DFT results

[optB88-vdW] Ba3ZrTi2O9 (P4/mmm): mean electron mass = 0.65 electron masses
[LDA] pyrite-type MgTe2: mean electron mass = 0.39 electron masses
[PBE+D3(BJ)] orthorhombic Ti3HfN4Cl4 (Cmm2, orthorhombic) (remark: doubtful): mean electron mass = 0.43 electron masses
[GGA-PBE] orthorhombic ZrZnN2 (Ima2, orthorhombic), at the lattice parameters of SnZrN2: mean electron mass = 0.69 electron masses
[LDA] orthorhombic HgYCsSe3 (Cmcm, orthorhombic): mean electron mass = 0.20 electron masses
[GFN1-xTB (tight binding)] monoclinic ordered W0.5Mo0.5S2 (Pm, monoclinic), -0.5% isotropic strain within the (001) plane (remark: doubtful): mean electron mass = 0.85 electron masses
[revPBE] B6N5P (R3), -1.2% biaxial strain in the (0001) plane: mean electron mass = 0.41 electron masses
[GGA-PBEsol] rhombohedral Zn3Mg4O7 (R-3m, rhombohedral): mean electron mass = 0.29 electron masses
[GGA-PBE] β-NaS: mean electron mass = 0.48 electron masses
[GGA-PBEsol] orthorhombic Nb2O5 (Pmm2, orthorhombic), +0.5% isotropic strain within the (010) plane: mean electron mass = 0.57 electron masses [observed: unstrained Nb2O5 (phase not stated): electron mass 3 m_e (density-of-states)]
[RPBE] tetragonal TaAlCa2O6 (I4/m, tetragonal), at 4 GPa: mean electron mass = 1.26 electron masses
[GGA-PBE] rhombohedral Zn7S5Se2 (R3m, rhombohedral): mean electron mass = 0.14 electron masses